First-principles data

| compound | space group | theory | result |
|---|---|---|---|
| TbZrVO₆ | P2/c | r²SCAN | volumetric mass density 6.10 g cm⁻³; energy above the lowest-energy combination of other phases 36 meV/atom |
| FeWO₃F₃ | R3 | r²SCAN | volumetric mass density 5.36 g cm⁻³; energy above the lowest-energy combination of other phases 14 meV/atom; cohesive energy per atom 5.43 eV per atom |
| CoSnGe | Cmce | r²SCAN | volumetric mass density 8.38 g cm⁻³; energy above the lowest-energy combination of other phases 186 meV/atom; cohesive energy per atom 3.84 eV per atom; DOS at the Fermi level 0.40 per eV per atom |
| BeGa₂O₄ | Fd3̄m | r²SCAN | volumetric mass density 5.62 g cm⁻³; cohesive energy per atom 5.22 eV per atom |
| NaBiO₂ | C2/c | r²SCAN | volumetric mass density 7.09 g cm⁻³; energy above the lowest-energy combination of other phases -19 meV/atom; cohesive energy per atom 3.73 eV per atom |
| AgMo₃O₆(PO₄)₂ | P2₁/m | r²SCAN+U | volumetric mass density 4.41 g cm⁻³; energy above the lowest-energy combination of other phases 4 meV/atom |
| MnTi₃Se₆S₂ | C2/m | r²SCAN+rVV10 | volumetric mass density 4.82 g cm⁻³; energy above the lowest-energy combination of other phases 32 meV/atom; cohesive energy per atom 4.55 eV per atom; DOS at the Fermi level 0.15 per eV per atom |
| SrCoRh | P4/nmm | r²SCAN | volumetric mass density 6.22 g cm⁻³; energy above the lowest-energy combination of other phases 140 meV/atom; cohesive energy per atom 4.01 eV per atom; DOS at the Fermi level 0.39 per eV per atom |